Calculated properties

r2SCAN+U predicts that rhombohedral PuCd₂NaO₆ (R3, no. 146) has a Pu spin moment magnitude (with SOC) of 1.18 μB and a total spin magnetization with SOC of 0.97 μB per formula unit.

r2SCAN predicts that Gd3TaO7 (P-1) has a Gd spin moment magnitude (with SOC) of 6.81 μB.